DFT results

formula; symmetry; system; theory; result
La-Fe-Bi compound La6FeBi2; P-62m; -; vdW-DF2; net magnetic moment μ 0.1 μB/atom
ordered AlP0.2As0.6Sb0.2; Imm2; -; DFT-r2SCAN; bulk elastic modulus 74 GPa
Mn2FePtNi8; Cm; -; PBEsol+DMFT; "largest lasting magnetic moment of any d shell in the paramagnetic regime 3.478 μB; max. instantaneous d moment 3.650 μB"
C4H12Br6O4Ta2; P-1; -3% equibiaxial strain in (001); r2SCAN+D3(BJ); computed bandgap energy 2.8 eV
Cr-Pd-Ir compound Cr2Pd3Ir3; Fmmm; -; DFT-PBEsol; bulk elastic modulus 270 GPa
ordered Hf0.8Zr0.2Se1.6Te0.4; P3m1; at a pressure of 8 GPa; r2SCAN+rVV10; mean density of states in a window of roughly ±0.4 eV centred on EF 0.175 states/eV per atom
Mg2Ge5ZnO8; P4mm; at 1 GPa; B3LYP; "computed smallest direct gap 2.441 eV; median energy of optical excitations 7.465 eV"
yttrium selenide Y2Se3; P-3m1; -; DFT-PBEsol; electron band mass 0.38 mₑ